First-principles data

Formula	Space group	Theory	Remark	ΔH_mix relative to Sn3GeSi2 (I-4m2) and Sn3PbSi2 (I-4m2) [meV atom⁻¹]
Sn6PbGeSi4	C222	hybrid DFT (HSE06)	doubtful: it includes the strain energy of another functional's geometry	4.688